Computed values

Q: What does r2SCAN+rVV10 give for ZrPdIn [P-62m]?
A: The signed spin polarisation of the current (majority +, minority −) is 0.0 %, the v_F (rms) is 2.82 10⁵ m/s, the ω_p,min over all directions is 0.89 eV, the product of bulk resistivity and electron mean free path is 29.8 10⁻¹⁶ Ω m², the resistivity–mean free path product along the most favorable axis is 11.6 10⁻¹⁶ Ω m² and the product of bulk resistivity and mean free path along the least favourable axis is 138.9 10⁻¹⁶ Ω m².

Q: What does r2SCAN+rVV10 give for Ti3Te4 [P6_3/m, no. 176]?
A: The signed spin polarisation of the current (majority +, minority −) is -6 %, the v_F (rms) is 2.18 10⁵ m/s, the ω_p,min over all directions is 0.99 eV, the product of bulk resistivity and electron mean free path is 64.4 10⁻¹⁶ Ω m², the resistivity–mean free path product along the most favorable axis is 33.9 10⁻¹⁶ Ω m² and the product of bulk resistivity and mean free path along the least favourable axis is 117.3 10⁻¹⁶ Ω m².

Q: What does r2SCAN give for Y5AlSn2 [Cmcm]?
A: The signed spin polarisation of the current (majority +, minority −) is 0.0 %, the ω_p,min over all directions is 0.93 eV, the free-carrier plasma frequency along the direction where it is highest is 1.20 eV, the product of bulk resistivity and electron mean free path is 70.8 10⁻¹⁶ Ω m², the resistivity–mean free path product along the most favorable axis is 59.8 10⁻¹⁶ Ω m² and the product of bulk resistivity and mean free path along the least favourable axis is 89.5 10⁻¹⁶ Ω m².

Task: estimate the r2SCAN result for RhMn3N antiperovskite.
Answer: signed spin polarisation of the current (majority +, minority −) 0.0 %, ω_p,min over all directions 3.30 eV, free-carrier plasma frequency along the direction where it is highest 3.30 eV, product of bulk resistivity and electron mean free path 17.4 10⁻¹⁶ Ω m², resistivity–mean free path product along the most favorable axis 17.4 10⁻¹⁶ Ω m² and product of bulk resistivity and mean free path along the least favourable axis 17.4 10⁻¹⁶ Ω m²

Task: estimate the r2SCAN result for Pd2Nb2Ta [I4/mmm, no. 139].
Answer: signed spin polarisation of the current (majority +, minority −) 0.0 %, ω_p,min over all directions 3.66 eV, free-carrier plasma frequency along the direction where it is highest 5.69 eV, product of bulk resistivity and electron mean free path 9.5 10⁻¹⁶ Ω m², resistivity–mean free path product along the most favorable axis 7.7 10⁻¹⁶ Ω m² and product of bulk resistivity and mean free path along the least favourable axis 18.6 10⁻¹⁶ Ω m²

Task: estimate the r2SCAN result for AuScSi [P6_3mc, no. 186].
Answer: signed spin polarisation of the current (majority +, minority −) 0.0 %, ω_p,min over all directions 0.84 eV, free-carrier plasma frequency along the direction where it is highest 1.36 eV, product of bulk resistivity and electron mean free path 144.6 10⁻¹⁶ Ω m², resistivity–mean free path product along the most favorable axis 139.4 10⁻¹⁶ Ω m² and product of bulk resistivity and mean free path along the least favourable axis 156.3 10⁻¹⁶ Ω m²

Q: What does r2SCAN give for PdBaP2 [Cmcm, no. 63]?
A: The signed spin polarisation of the current (majority +, minority −) is 0.0 %, the ω_p,min over all directions is 0.36 eV, the free-carrier plasma frequency along the direction where it is highest is 3.02 eV, the product of bulk resistivity and electron mean free path is 57.7 10⁻¹⁶ Ω m², the resistivity–mean free path product along the most favorable axis is 27.4 10⁻¹⁶ Ω m² and the v_F (rms) is 4.46 10⁵ m/s.

Q: What does r2SCAN give for SnGaBa [P6_3mc, no. 186]?
A: The signed spin polarisation of the current (majority +, minority −) is 0.0 %.

Task: estimate the r2SCAN result for OsLuB2 [Pnma, no. 62].
Answer: signed spin polarisation of the current (majority +, minority −) 0.0 %, ω_p,min over all directions 1.86 eV, free-carrier plasma frequency along the direction where it is highest 1.99 eV, product of bulk resistivity and electron mean free path 32.9 10⁻¹⁶ Ω m², resistivity–mean free path product along the most favorable axis 32.0 10⁻¹⁶ Ω m² and product of bulk resistivity and mean free path along the least favourable axis 33.4 10⁻¹⁶ Ω m²

Q: What does r2SCAN+rVV10 give for Nb6LaS8 [P-3, no. 147]?
A: The signed spin polarisation of the current (majority +, minority −) is 0.0 %, the v_F (rms) is 3.51 10⁵ m/s, the ω_p,min over all directions is 1.02 eV, the product of bulk resistivity and electron mean free path is 31.5 10⁻¹⁶ Ω m², the resistivity–mean free path product along the most favorable axis is 13.6 10⁻¹⁶ Ω m² and the product of bulk resistivity and mean free path along the least favourable axis is 92.0 10⁻¹⁶ Ω m².

Task: estimate the r2SCAN+rVV10 result for Hg2Sr2Te [R-3m, no. 166].
Answer: signed spin polarisation of the current (majority +, minority −) 0.0 %, v_F (rms) 5.44 10⁵ m/s, ω_p,min over all directions 2.97 eV, product of bulk resistivity and electron mean free path 32.6 10⁻¹⁶ Ω m², resistivity–mean free path product along the most favorable axis 31.7 10⁻¹⁶ Ω m² and product of bulk resistivity and mean free path along the least favourable axis 34.8 10⁻¹⁶ Ω m²

Task: estimate the r2SCAN+rVV10 result for Bi6NiI [C2/m, no. 12].
Answer: signed spin polarisation of the current (majority +, minority −) 0.0 %, v_F (rms) 4.72 10⁵ m/s, ω_p,min over all directions 0.97 eV, product of bulk resistivity and electron mean free path 49.0 10⁻¹⁶ Ω m², resistivity–mean free path product along the most favorable axis 20.3 10⁻¹⁶ Ω m² and product of bulk resistivity and mean free path along the least favourable axis 213.1 10⁻¹⁶ Ω m²